First-principles data

1. Ti5GeSb2 (space group I4/mcm), (100) surface, ending in Ti over Sb: DFT (r2SCAN) workfunction 4.19 eV
2. Y₂NiPt₃Ge₄(100) surface (space group P-4m2), outermost layer YNiPtGe₂, subsurface YPt₂Ge₂: DFT (r2SCAN) workfunction 4.18 eV
3. ScTa₄B₆(021) surface (space group Cmmm), outermost layer a half layer of Sc, subsurface Ta: DFT (r2SCAN) workfunction 3.58 eV
4. Li₂Tm₃Ge₃(100) surface (space group Cmcm), outermost layer Li₂Tm₃Ge₃, subsurface Li₂Tm₃Ge₃: DFT (r2SCAN) workfunction 3.69 eV
5. TaAs (space group I41md), (103) surface, ending in As over TaAs: DFT (r2SCAN) workfunction 4.80 eV
6. ZrRhSn(11-22) surface (space group P-62c), outermost layer a half layer of Rh, subsurface Rh and Sn: DFT (r2SCAN) workfunction 4.41 eV
7. Zr₂Co₁₂P₇(11-20) surface (space group P-6), outermost layer Co, subsurface ZrP (out of Zr₂P), Co, CoP and CoP: DFT (r2SCAN) workfunction 4.06 eV
8. ordered Zr₀.₅Ti₀.₅(100) surface (space group Amm2), outermost layer Zr₂Ti₃, subsurface Zr₃Ti₂: DFT (r2SCAN) workfunction 4.25 eV